Computed values

PtNi3Al4 in R3 by WC -> density of states within about 0.2 eV of the Fermi energy 0.271 states/eV per atom
Sr2TiNbO6 in P4/mmm, under biaxial strain of +2.4% in the (100) plane, other dimensions fixed by r²SCAN -> density of states within about 0.2 eV of the Fermi energy 0.235 states/eV per atom, E(ε) − E(0) 17.90 meV per atom, mean in-plane stress σ_∥ (positive = tensile) 9.352 GPa
WCrP2Cl2 in P-6m2, P = 0.5 GPa by LDA (VWN) -> density of states within about 0.2 eV of the Fermi energy 0.821 states/eV per atom
Pb2Si3C3Sn2 in P3m1 by WC -> density of states within about 0.2 eV of the Fermi energy 0.323 states/eV per atom
RuAgCuIn in Pmmm by PBEsol -> density of states within about 0.2 eV of the Fermi energy 0.741 states/eV per atom, average electron speed at the Fermi level 3.356 10⁵ m/s
WMoCu3Al3 in Pmm2, +1.6% [100] uniaxial strain, lateral dimensions fixed by PBE -> density of states within about 0.2 eV of the Fermi energy 0.524 states/eV per atom, E(ε) − E(0) 2.199 meV per atom, axial stress under uniaxial loading (tensile positive) 3.248 GPa
Ge2SbGaTe5 in P3m1, (0001)-plane biaxial strain: -1.6% by LDA -> density of states within about 0.2 eV of the Fermi energy 0.332 states/eV per atom
AuCuSn2 in P-3m1, [1-100] axis strained uniaxially by +0.75% by revPBE+D3(BJ) (remark: doubtful: the k-mesh, or the interpolation on it, may be too coarse) -> density of states within about 0.2 eV of the Fermi energy 0.315 states/eV per atom, average electron speed at the Fermi level 11.41 10⁵ m/s
Au3InSb in P2/m, +3% uniaxial strain along [001] by vdW-DF-cx -> density of states within about 0.2 eV of the Fermi energy 0.348 states/eV per atom
InScMn2O6 in P-3m1, no spin by LDA -> density of states within about 0.2 eV of the Fermi energy 0.660 states/eV per atom
Rb2PdAgF6 in Fm-3m by PBEsol -> density of states within about 0.2 eV of the Fermi energy 0.372 states/eV per atom
ScNbNi2 in Pm by PBEsol -> density of states within about 0.2 eV of the Fermi energy 0.738 states/eV per atom, average electron speed at the Fermi level 2.055 10⁵ m/s
EuPd2As2 in P4/mmm by PBE (remark: doubtful) -> density of states within about 0.2 eV of the Fermi energy 0.873 states/eV per atom, spin polarization ratio near the Fermi energy 53.89 %
NbSbBr in P-6m2, -1% biaxial strain in the (0001) plane by rev-vdW-DF2 -> density of states within about 0.2 eV of the Fermi energy 0.686 states/eV per atom, E(ε) − E(0) 2.110 meV per atom, mean in-plane stress σ_∥ (positive = tensile) -1.408 GPa
RuFeGa2 in P4/mmm, at 6 GPa by PBEsol -> density of states within about 0.2 eV of the Fermi energy 1.005 states/eV per atom, average electron speed at the Fermi level 3.099 10⁵ m/s, spin polarization ratio near the Fermi energy -54.95 %, largest atomic spin magnetic moment 0.994 μB
FeB-type titanium monosilicide, [001] axis strained uniaxially by +1% by PBE -> density of states within about 0.2 eV of the Fermi energy 0.319 states/eV per atom
IrO2 in P42/mnm, -2% uniaxial strain along [001] by WC -> density of states within about 0.2 eV of the Fermi energy 0.480 states/eV per atom
ZrHf2NbN4 in Cmmm, +1.2% uniaxial strain along [010] by PBEsol -> density of states within about 0.2 eV of the Fermi energy 0.364 states/eV per atom, E(ε) − E(0) 2.732 meV per atom, axial stress under uniaxial loading (tensile positive) 6.777 GPa
TaSbSe5 in I4mm by PBE -> density of states within about 0.2 eV of the Fermi energy 0.438 states/eV per atom
RuB2 in Pmmn, -1% uniaxial strain along [001] by PBEsol -> density of states within about 0.2 eV of the Fermi energy 0.217 states/eV per atom, E(ε) − E(0) 1.877 meV per atom, axial stress under uniaxial loading (tensile positive) -6.993 GPa
CeIr2Ga2 in I4/mmm by LDA (remark: doubtful) -> density of states within about 0.2 eV of the Fermi energy 1.252 states/eV per atom, spin polarization ratio near the Fermi energy 35.80 %
rock-salt aluminum arsenide by PBEsol+D3(BJ) -> density of states within about 0.2 eV of the Fermi energy 0.372 states/eV per atom, average electron speed at the Fermi level 7.596 10⁵ m/s, relative energy vs. the sphalerite-type polymorph 124.4 meV per atom
BaSrZrNbO6 in P4mm by LDA -> density of states within about 0.2 eV of the Fermi energy 0.201 states/eV per atom
Zn2CdPb in F-43m by PBEsol (remark: doubtful) -> density of states within about 0.2 eV of the Fermi energy 0.355 states/eV per atom